First-principles data

Crystal; Space group; Theory; Color coordinate L*; a* value; b*; Metric chroma C*_ab
Y3Mg3Ir2Zn; P-62m; r2SCAN; 81; 0.00; 1; 1
Zr₂TiAgO; P4/mmm, No. 123; r2SCAN; 78; 3; 1; 3
Y2AgGa3; P3m1; r2SCAN; 81; -1; 6; 6
Lu₅Tl₃; P6₃/mcm, No. 193; r2SCAN; 79; -6; 8; 10
Ti4VN4; I4/m; r2SCAN; 82; 2; 3; 3
Ag₅F; Cm, No. 8; r2SCAN; 82; 3; 14; 14
ZrTi2Zn; P4/mmm; r2SCAN; 80; 1; 2; 3
Ca3Ag4Bi4; Immm; r2SCAN+rVV10; 75; 0.00; -4; 4
ZrCu₄Si₂; P4₂/mnm, No. 136; r2SCAN; 74; 1; 2; 2
Sc3PtAg2; P4/mmm; r2SCAN; 69; 9; 14; 17
Zr₃NiIrPtAl₃; P6̄, No. 174; r2SCAN; 80; -4; 4; 6
Sr₂CuAuAl₄; Amm2, No. 38; r2SCAN; 76; 0.00; 0.00; 0.00
PtSn₅; I4/mcm, No. 140; r2SCAN; 87; 0.00; 1; 1
Sc₄Ru₂In₅; P2/m, No. 10; r2SCAN; 79; 1; 3; 3
Au₂AlSn; R3̄m, No. 166; r2SCAN; 89; -1; 5; 5
Au₆InO₈Cl; Fm3̄m, No. 225; r2SCAN; 48; 2; -20; 20
Mg2AgBi; P4/mmm; r2SCAN; 89; 1; -1; 1
Nb₃Mo₄; I4/mmm, No. 139; r2SCAN; 81; 1; 0.00; 1
RhPt₃Al₂; Pmc2₁, No. 26; r2SCAN; 81; 0.00; 4; 4
MgInTe₂; R3̄m, No. 166; r2SCAN+rVV10; 70; 0.00; 11; 11
La₄AsSe₃; I4/mmm, No. 139; r2SCAN+rVV10; 49; -13; -4; 14
ErPdSi; Pmmn, No. 59; r2SCAN; 74; 0.00; 0.00; 0.00
W₂Co; I4/mcm, No. 140; r2SCAN; 80; 1; 2; 2
Ca₃Pt₂Si₄; C2/m, No. 12; r2SCAN; 72; 5; 2; 6